DFT results

With LDA + Landauer transport, we obtain for the Σ9 (114)[1-10] symmetric tilt grain boundary in rock-salt ZrN (remark: the same calculation in r2SCAN missed its lab check on pure metals' clean boundaries; its magnetic state is unsure) a spin-up resistance-area product of 4.94 fΩ m² and a spin-down channel area-specific resistance of 4.93 fΩ m².
Calculations on Co at the Σ11 (113)[1-10] symmetric tilt grain boundary in fcc Cu (substituting for Cu, 4.72 solute atoms per nm²) with r2SCAN + Landauer transport (remark: this method missed its lab check on pure metals' clean boundaries; the solute hardly binds there; the solute's site lies off the boundary plane; the functionals differ widely on the added resistance; what a magnetic solute adds depends strongly on the functional; may not be converged) yield a spin-up resistance-area product of 0.137 fΩ m² and a spin-down channel area-specific resistance of 0.436 fΩ m².